Computed values

W2SSe3 (Pmn21, No. 31) (biaxial ε∥ = -1.5%, (001) plane) was studied in GFN1-xTB (tight binding), where its hole effective mass (harmonic mean over directions) equals 0.837 m0, its energy relative to the unstrained structure equals 5.549 meV/atom and its ⟨σ∥⟩ (tension positive) equals -3.331 GPa.

TaWS4 (P-6m2, No. 187) (biaxial ε∥ = +1.5%, (0001) plane) was studied in r2SCAN+D3(BJ), where its cell volume per atom equals 19.2 Å³ per atom.

Within DFT-LDA, TaV3O8 (Pmmm, No. 47) (remark: doubtful: it includes the strain energy of another functional's geometry) is found to have an enthalpy of formation of -2.89 eV per atom.

Within HSEsol, LiMnF3 (Pm-3m) is found to have a highest spin moment of any atom of 4.585 μ_B.

Within GGA-PBE, NbVP (Pnma, No. 62) is found to have an enthalpy of formation of -0.90 eV per atom.

PbGeCSe (R3m, No. 160) (at a pressure of 2 GPa) was studied in GGA-PBE (remark: doubtful: the gap is so narrow that the bands may be inverted), where its CBM effective mass equals 0.38 m0.

Within GGA-PBEsol, HgZnTe2 (R-3m) is found to have a N(E) within ~0.2 eV of EF of 0.573 states/eV per atom and a ⟨vF⟩ of 6.625 10⁵ m/s.

CdPbO2 (P4mm, No. 99) was studied in DFT-LDA, where its lowest zone-center optical phonon frequency (negative if imaginary) equals 109.4 cm⁻¹.

Within GGA-PBE, ZrTiO4 (Pmc21, No. 26) is found to have a cell volume per atom of 11.3 Å³ per atom.

Within rev-vdW-DF2, HfZrO4 (Cmmm, No. 65) is found to have a cell volume per atom of 12.6 Å³ per atom.

CdTiO2S (P4/mmm, No. 123) was studied in GGA-PBEsol, where its lattice constant a equals 3.767 Å, its c lattice constant equals 5.091 Å, its crystallographic density Dx equals 5.155 g/cm3 and its average nearest-neighbor distance ⟨dNN⟩ equals 2.172 Å.

Within GGA-PBE, hcp Al (P63/mmc, No. 194) (biaxial ε∥ = +0.5%, (0001) plane) (remark: without LO-TO splitting) is found to have a top zone-centre optical mode of 304 cm⁻¹.

Within GGA-PBEsol, AlB2-type WB2 (P6/mmm) is found to have a N(E) within ~0.2 eV of EF of 0.456 states/eV per atom and a ⟨vF⟩ of 7.540 10⁵ m/s.

Within GGA-PBEsol, KMo3S3 (P63/m, No. 176) (biaxial ε∥ = -1%, (0001) plane) is found to have a calculated band gap of 0.00 eV.

Sn2GeSi (P3m1, No. 156) was studied in GGA-PBE, where its cell volume per atom equals 28.9 Å³ per atom.

Ti2CrFeO6 (P1, No. 1) was studied in PBE+U, where its highest spin moment of any atom equals 3.720 μ_B.